Simulation summary

Q: What does LDA give for B-doped wurtzite AlN with B on 4.17% of cation sites ((0001) layer biaxially strained by -1%, one Al46B2N48 quasirandom cell, no configurational averaging) (remark: not checked against measurements)?
A: The static permittivity perpendicular to c (at fixed strain) is 8.07 and the static permittivity along c (at fixed strain) is 9.49.

Q: What does r²SCAN give for Y-doped wurtzite GaN with Y on 33.3% of cation sites ((0001) layer biaxially strained by +3%, one Ga32Y16N48 quasirandom cell, no configurational averaging) (remark: not checked against measurements)?
A: The static permittivity perpendicular to c (at fixed strain) is 12.93 and the static permittivity along c (at fixed strain) is 17.06.

Q: What does LDA give for B-doped wurtzite Al0.75Sc0.25N with B on 8.33% of cation sites (fully relaxed Al32Sc12B4N48 supercell, one special quasi-random structure)?
A: The static permittivity perpendicular to c (at fixed strain) is 10.25 and the static permittivity along c (at fixed strain) is 12.81.

Task: estimate the HSE result for wurtzite AlN with Be on 12.5% of the cation sites and Si on 12.5% of the cation sites (stress-free, one quasi-random Al36Be6Si6N48 cell).
Answer: static permittivity perpendicular to c (at fixed strain) 8.38 and static permittivity along c (at fixed strain) 9.95

Task: estimate the HSE result for Al0.67Sc0.33N (wurtzite), O content 6.25% of anion sites, compensating cation vacancies 2.08% of cation sites (fully relaxed Al31Sc16N45O3 supercell, one special quasi-random structure).
Answer: static permittivity perpendicular to c (at fixed strain) 9.03 and static permittivity along c (at fixed strain) 12.46

Task: estimate the GGA-PBEsol result for wurtzite AlN alloyed with Ca and Si at 16.7% and 16.7% of the cation sites, respectively ((0001) layer biaxially strained by -2%, one Al32Ca8Si8N48 quasirandom cell, no configurational averaging) (remark: not checked against measurements).
Answer: static permittivity perpendicular to c (at fixed strain) 9.36 and static permittivity along c (at fixed strain) 11.43

Task: estimate the LDA result for Ga-doped wurtzite Al0.67Sc0.33N with Ga on 8.33% of cation sites ((0001) layer biaxially strained by +3%, one Al28Sc16Ga4N48 quasirandom cell, no configurational averaging) (remark: not checked against measurements).
Answer: static permittivity perpendicular to c (at fixed strain) 10.45 and static permittivity along c (at fixed strain) 18.41

Q: What does r2SCAN+rVV10 give for wurtzite AlN with Yb on 16.7% of the cation sites (stress-free, one quasi-random Al40Yb8N48 cell)?
A: The static permittivity perpendicular to c (at fixed strain) is 8.67 and the static permittivity along c (at fixed strain) is 10.84.

Q: What does GGA-PBEsol give for Nd-doped wurtzite GaN with Nd on 16.7% of cation sites (fully relaxed Ga40Nd8N48 supercell, one special quasi-random structure) (remark: not checked against measurements)?
A: The static permittivity perpendicular to c (at fixed strain) is 12.18 and the static permittivity along c (at fixed strain) is 14.10.

Q: What does GGA-PBEsol give for wurtzite GaN alloyed with Mg and Ge at 8.33% and 8.33% of the cation sites, respectively (fully relaxed Ga40Mg4Ge4N48 supercell, one special quasi-random structure) (remark: not checked against measurements)?
A: The static permittivity perpendicular to c (at fixed strain) is 10.24 and the static permittivity along c (at fixed strain) is 11.37.

Q: What does HSE give for wurtzite AlN alloyed with Li and Hf at 4.17% and 8.33% of the cation sites, respectively (fully relaxed Al42Hf4Li2N48 supercell, one special quasi-random structure)?
A: The static permittivity perpendicular to c (at fixed strain) is 8.28 and the static permittivity along c (at fixed strain) is 10.48.

Q: What does GGA-PBEsol give for cation-deficient wurtzite Al0.67Sc0.33N with 4.17% of cation sites vacant to compensate Si on 12.5% of cation sites (fully relaxed Al24Sc16Si6N48 supercell, one special quasi-random structure)?
A: The static permittivity perpendicular to c (at fixed strain) is 10.43 and the static permittivity along c (at fixed strain) is 13.71.

Task: estimate the LDA result for wurtzite GaN alloyed with Mg and Ti at 16.7% and 16.7% of the cation sites, respectively ((0001) layer biaxially strained by -2%, one Ga32Mg8Ti8N48 quasirandom cell, no configurational averaging) (remark: not checked against measurements).
Answer: static permittivity perpendicular to c (at fixed strain) 10.78 and static permittivity along c (at fixed strain) 12.33

Task: estimate the GGA-PBEsol result for wurtzite AlN alloyed with Be and Sn at 25% and 25% of the cation sites, respectively (fully relaxed Al24Be12Sn12N48 supercell, one special quasi-random structure).
Answer: static permittivity perpendicular to c (at fixed strain) 11.16 and static permittivity along c (at fixed strain) 12.95

Task: estimate the HSE result for Sc-doped wurtzite AlN with Sc on 4.17% of cation sites (fully relaxed Al46Sc2N48 supercell, one special quasi-random structure).
Answer: static permittivity perpendicular to c (at fixed strain) 7.92 and static permittivity along c (at fixed strain) 9.50

Task: estimate the GGA-PBEsol result for wurtzite AlN with Gd on 33.3% of the cation sites ((0001) film at -1% biaxial strain, one quasi-random Al32Gd16N48 cell) (remark: not checked against measurements).
Answer: static permittivity perpendicular to c (at fixed strain) 11.34 and static permittivity along c (at fixed strain) 13.87

Q: What does GGA-PBEsol give for wurtzite Al0.67Sc0.33N with Y on 12.5% of the cation sites (stress-free, one quasi-random Al26Sc16Y6N48 cell)?
A: The static permittivity perpendicular to c (at fixed strain) is 10.98 and the static permittivity along c (at fixed strain) is 16.39.

Q: What does GGA-PBEsol give for Sc-doped wurtzite GaN with Sc on 12.5% of cation sites (fully relaxed Ga42Sc6N48 supercell, one special quasi-random structure) (remark: not checked against measurements)?
A: The static permittivity perpendicular to c (at fixed strain) is 10.56 and the static permittivity along c (at fixed strain) is 12.04.

Task: estimate the r²SCAN result for wurtzite Al0.67Sc0.33N with Mg on 12.5% of the cation sites and compensating vacancies on 4.17% of the N sites (stress-free, one quasi-random Al26Sc16Mg6N46 cell).
Answer: static permittivity perpendicular to c (at fixed strain) 9.82 and static permittivity along c (at fixed strain) 14.82

Task: estimate the r2SCAN+rVV10 result for La-doped wurtzite Al0.67Sc0.33N with La on 16.7% of cation sites (fully relaxed Al24Sc16La8N48 supercell, one special quasi-random structure).
Answer: static permittivity perpendicular to c (at fixed strain) 13.52 and static permittivity along c (at fixed strain) 16.73

Task: estimate the r2SCAN+rVV10 result for wurtzite GaN alloyed with Zn and Ti at 25% and 25% of the cation sites, respectively (fully relaxed Ga24Zn12Ti12N48 supercell, one special quasi-random structure) (remark: not checked against measurements).
Answer: static permittivity perpendicular to c (at fixed strain) 12.02 and static permittivity along c (at fixed strain) 13.78

Task: estimate the GGA-PBEsol result for Lu-doped wurtzite AlN with Lu on 33.3% of cation sites ((0001) layer biaxially strained by 0%, one Al32Lu16N48 quasirandom cell, no configurational averaging) (remark: not checked against measurements).
Answer: static permittivity perpendicular to c (at fixed strain) 9.82 and static permittivity along c (at fixed strain) 12.89

Task: estimate the LDA result for B-doped wurtzite AlN with B on 16.7% of cation sites ((0001) layer biaxially strained by +2%, one Al40B8N48 quasirandom cell, no configurational averaging) (remark: not checked against measurements).
Answer: static permittivity perpendicular to c (at fixed strain) 9.49 and static permittivity along c (at fixed strain) 10.50

Q: What does HSE give for wurtzite AlN alloyed with Mg and V at 25% and 12.5% of the cation sites, respectively (fully relaxed Al30Mg12V6N48 supercell, one special quasi-random structure)?
A: The static permittivity perpendicular to c (at fixed strain) is 9.86 and the static permittivity along c (at fixed strain) is 12.38.

Task: estimate the r²SCAN result for w-Al0.67Sc0.33N:(Ca,O) with Ca substituting 4.17% of cations and O substituting 4.17% of anions (fully relaxed Al30Sc16Ca2N46O2 supercell, one special quasi-random structure).
Answer: static permittivity perpendicular to c (at fixed strain) 9.60 and static permittivity along c (at fixed strain) 14.29

Task: estimate the r2SCAN+rVV10 result for Y-doped wurtzite GaN with Y on 16.7% of cation sites ((0001) layer biaxially strained by -1%, one Ga40Y8N48 quasirandom cell, no configurational averaging) (remark: not checked against measurements).
Answer: static permittivity perpendicular to c (at fixed strain) 10.45 and static permittivity along c (at fixed strain) 12.20

Q: What does r²SCAN give for wurtzite ZnO with Be on 25% of the cation sites ((0001) film at +3% biaxial strain, one quasi-random Zn36Be12O48 cell) (remark: not checked against measurements)?
A: The static permittivity perpendicular to c (at fixed strain) is 10.02 and the static permittivity along c (at fixed strain) is 10.44.

Task: estimate the r2SCAN+rVV10 result for wurtzite AlN alloyed with Mg and V at 4.17% and 2.08% of the cation sites, respectively (fully relaxed Al45Mg2VN48 supercell, one special quasi-random structure).
Answer: static permittivity perpendicular to c (at fixed strain) 8.16 and static permittivity along c (at fixed strain) 9.79

Q: What does HSE give for wurtzite ZnO alloyed with Li and B at 25% and 25% of the cation sites, respectively (fully relaxed Zn24Li12B12O48 supercell, one special quasi-random structure) (remark: not checked against measurements)?
A: The static permittivity perpendicular to c (at fixed strain) is 8.15 and the static permittivity along c (at fixed strain) is 10.07.

Q: What does r2SCAN+rVV10 give for Y-doped wurtzite AlN with Y on 50% of cation sites (fully relaxed Al24Y24N48 supercell, one special quasi-random structure)?
A: The static permittivity perpendicular to c (at fixed strain) is 11.54 and the static permittivity along c (at fixed strain) is 16.33.

Q: What does r2SCAN+rVV10 give for cation-deficient wurtzite AlN with 2.08% of cation sites vacant to compensate Zr on 6.25% of cation sites ((0001) layer biaxially strained by -2%, one Al44Zr3N48 quasirandom cell, no configurational averaging) (remark: not checked against measurements)?
A: The static permittivity perpendicular to c (at fixed strain) is 8.12 and the static permittivity along c (at fixed strain) is 11.54.

Task: estimate the r²SCAN result for Cd-doped wurtzite ZnO with Cd on 33.3% of cation sites (fully relaxed Zn32Cd16O48 supercell, one special quasi-random structure) (remark: not checked against measurements).
Answer: static permittivity perpendicular to c (at fixed strain) 10.08 and static permittivity along c (at fixed strain) 10.98